Calculated properties

Compound & Case & Method & Remark & Result \\
\hline
F⁻ attack in aqueous solution that breaks the Si–Si bond of SiH(OH)-Si on a (100)-type edge of a ten-atom silicon cage passivated with hydrogen & with 3 extra explicit water molecules and 1 M etchant, via an associative route & r2SCAN-D4/SMD//B3LYP-D4 & this method missed its lab check & Gibbs energy barrier at 25 °C (largest rise from the reactants or any minimum reached first) 45.4 kJ/mol; log10 of the Eyring rate per bond in s⁻¹ (25 °C, 1 mol/L of etchant) 4.8 \\
the aqueous cleavage of the Si-H bond of Si(SiH3)F2-H (a cluster model of silicon) by F⁻ & 3 further explicit waters, etchant at 1 mol/L, an alternative to the lowest path found, associative path & r2SCAN-D4/SMD//B3LYP-D4 & this method missed its lab check & Gibbs energy barrier at 25 °C (largest rise from the reactants or any minimum reached first) 82.6 kJ/mol \\
reaction [B(OH)2F–F]⁻(aq) + H2O (B–F bond scission) & 3 further explicit waters, in pure water, dissociative path & LC-ωPBE-D3(BJ)/SMD//B3LYP-D4 & this method missed its lab check & Gibbs energy barrier at 25 °C (largest rise from the reactants or any minimum reached first) 63.9 kJ/mol; log10 of the Eyring rate per bond in s⁻¹ (25 °C, in pure water) 1.6 \\
aqueous oxidation of the Si-H bond of Si(SiH3)(CH3)(OH)-H (a cluster model of silicon with carbon) by H2O2 & 3 additional explicit water molecules, 1 M etchant, single-step oxidation, alternative to the lowest pathway found & r2SCAN-D4/SMD//B3LYP-D4 & this method missed its lab check & Gibbs energy barrier at 25 °C (largest rise from the reactants or any minimum reached first) 83.3 kJ/mol \\
P–O bond cleavage in PO(OH)2-OSi(OH)3 (a cluster model of phosphosilicate glass) by H3PO4 in aqueous solution & 3 additional explicit water molecules, 1 M etchant, direct pathway without adduct formation & ωB97M-V/C-PCM//B3LYP-D4 & this method missed its lab check & Gibbs energy barrier at 25 °C (largest rise from the reactants or any minimum reached first) 166.2 kJ/mol; log10 of the Eyring rate per bond in s⁻¹ (25 °C, 1 mol/L of etchant) -16.3 \\
the aqueous cleavage of the Si-Si bond of Si(GeH3)2(OH)-SiH3 (a cluster model of SiGe) by water & 3 further explicit waters, in pure water, direct path with no adduct & ωB97M-V/C-PCM//B3LYP-D4 & this method missed its lab check & Gibbs energy barrier at 25 °C (largest rise from the reactants or any minimum reached first) 116.2 kJ/mol; log10 of the Eyring rate per bond in s⁻¹ (25 °C, in pure water) -7.6 \\
the aqueous cleavage of the Si-N bond of Si(NH2)3-N(SiH3)2 (a cluster model of silicon nitride) by water (helped by ethylenediamine) & 3 further explicit waters, etchant at 1 mol/L, a second alternative to the lowest path found, associative path & LC-ωPBE-D3(BJ)/SMD//B3LYP-D4 & this method missed its lab check; ωB97M-V's Si-N barriers are far below those from measured etch rates & Gibbs energy barrier at 25 °C (largest rise from the reactants or any minimum reached first) 93.2 kJ/mol \\
reaction of the HF2⁻ anion with GeCl2(OH)–OGeH3 (model compound for GeO2) that cleaves the Ge–O linkage in water & 3 extra explicit H2O, [etchant] = 1 M, associative alternative to the lowest pathway found & ωB97M-V/SMD//B3LYP-D4 & this method missed its lab check & Gibbs energy barrier at 25 °C (largest rise from the reactants or any minimum reached first) 32.9 kJ/mol \\
cleavage by aqueous H3PO4 of the Si-O bond of the SiF2-O unit in cyclic SiF2O(SiH2O)2 (a model cluster for strained SiO2) & 3 extra explicit H2O, [etchant] = 1 M, associative alternative to the lowest pathway found & ωB97M-V/SMD//B3LYP-D4 & this method missed its lab check & Gibbs energy barrier at 25 °C (largest rise from the reactants or any minimum reached first) 48.2 kJ/mol \\
HCl attack on a Ga(OH)2(H2O)-NH2 cluster representing GaN with Ga–N bond rupture in aqueous medium & route starting with metal binding of the new group, in 1 M pre-associated etchant with 3 extra explicit solvent waters & ωB97M-V/C-PCM//B3LYP-D4 & this method missed its lab check; the metal has fewer neighbors than in many solids, so may react far more easily than its film; the metal may hold too few waters; ωB97M-V's barriers on metals are below measured ones & Gibbs energy barrier at 25 °C (largest rise from the reactants or any minimum reached first) 35.3 kJ/mol; log10 of the Eyring rate per bond in s⁻¹ (25 °C, 1 mol/L of preassociated etchant) 6.6 \\
the aqueous cleavage of the In-Sb bond of InCl2(H2O)-SbH2 (a cluster model of InSb) by water & 3 further explicit waters, in pure water, hydrolysis & PBE0-D3(BJ)/SMD//B3LYP-D4 & this method missed its lab check; the metal has fewer neighbors than in many solids, so may react far more easily than its film; the metal may hold too few waters; ωB97M-V's barriers on metals are below measured ones & Gibbs energy barrier at 25 °C (largest rise from the reactants or any minimum reached first) 113.8 kJ/mol; log10 of the Eyring rate per bond in s⁻¹ (25 °C, in pure water) -7.1 \\
aqueous cleavage of the Si-O bond of Si(OH)2-O in the ring Si(OH)2O(Si(OH)2O) (a cluster model of strained SiO2) by OH⁻ & with 3 extra explicit water molecules and 1 M etchant, via an associative route & r2SCAN-D4/SMD//B3LYP-D4 & this method missed its lab check & Gibbs energy barrier at 25 °C (largest rise from the reactants or any minimum reached first) 35.8 kJ/mol; log10 of the Eyring rate per bond in s⁻¹ (25 °C, 1 mol/L of etchant) 6.5 \\
Si–N bond cleavage by aqueous OH⁻ in the silicon nitride cluster model Si(NH2)2(OH)-NH2 & with 3 extra explicit water molecules and 1 M etchant, via an associative route & ωB97M-V/C-PCM//B3LYP-D4 & this method missed its lab check; ωB97M-V's Si-N barriers are far below those from measured etch rates & Gibbs energy barrier at 25 °C (largest rise from the reactants or any minimum reached first) 71.1 kJ/mol; log10 of the Eyring rate per bond in s⁻¹ (25 °C, 1 mol/L of etchant) 0.3 \\
Si-Si oxidation in SiH2(SiH3)-SiH3 (Si cluster model) by aqueous H2O2 + NH3 & 3 further explicit waters, etchant at 1 mol/L, its parts already together, an alternative to the lowest path found, one-step oxidation & ωB97M-V/C-PCM//B3LYP-D4 & this method missed its lab check & Gibbs energy barrier at 25 °C (largest rise from the reactants or any minimum reached first) 92.1 kJ/mol \\
oxidation of the In–As bond in In(OH)2(H2O)-AsH2 (a cluster model of InAs) by aqueous H2O2 in the presence of H3O⁺ & 3 further explicit waters, etchant at 1 mol/L, its parts already together, an alternative to the lowest path found, multistep oxidation & PBE0-D3(BJ)/SMD//B3LYP-D4 & this method missed its lab check; the vibrations don't confirm a saddle; the metal has fewer neighbors than in many solids, so may react far more easily than its film; the metal may hold too few waters; ωB97M-V's barriers on metals are below measured ones & Gibbs energy barrier at 25 °C (largest rise from the reactants or any minimum reached first) 105.1 kJ/mol \\
the aqueous cleavage of the Si-O bond of Si((CH2)3NH2)(OH)2-OSiH3 (a cluster model of a low-k film or a silane's monolayer) by HF with H3O⁺ & 3 further explicit waters, etchant at 1 mol/L, its parts already together, associative path & ωB97M-V/SMD//B3LYP-D4 & this method missed its lab check & Gibbs energy barrier at 25 °C (largest rise from the reactants or any minimum reached first) 43.9 kJ/mol; log10 of the Eyring rate per bond in s⁻¹ (25 °C, 1 mol/L of preassociated etchant) 5.1 \\